HSE06 predicts that a sheet of titanium(IV) sulfide (TiS2) has a calculated VBM–CBM gap of 0.83 eV.

TPSS gives Fe2CoNi (P4/mmm, #123) (+1% biaxial strain in the (100) plane) a calculated VBM–CBM gap of 0.00 eV.

PBE gives La2NiIn5Ga5 (I-4m2, #119) a calculated VBM–CBM gap of 0.00 eV.

LAK gives Ge2Si3 (R-3m, #166) a calculated VBM–CBM gap of 0.76 eV.

LDA predicts that InMn2AlSn2 (P4mm, #99) (no spin) has a calculated VBM–CBM gap of 0.00 eV.

r2SCAN predicts that Ir2B3 (C2/m, #12) (+1.5% uniaxial strain along [001], other dimensions held) has a calculated VBM–CBM gap of 0.00 eV.

mBJ predicts that Na2Zn2CSe (P4mm, #99) has a calculated VBM–CBM gap of 1.63 eV.

PBEsol gives La2PtAu (Amm2, #38) (+3.6% shear strain between [010] and [100]) a calculated VBM–CBM gap of 0.00 eV.